At the MACE-MPA-0 (machine-learned potential) level, Cu2MoTi5 (I4/mmm, No. 139) shows a bulk modulus of 109 GPa. According to PET-MAD-S 1.6+D3(BJ) (machine-learned potential), C48H20I4 (P-1) has a bulk modulus of 10 GPa. At the SevenNet-0 (machine-learned potential) level, ZrBiLaCaO6 (R3, No. 146) shows a bulk modulus of 81 GPa. According to r²SCAN, AlInB2P4 (I-42m, No. 121) has a bulk modulus of 109 GPa.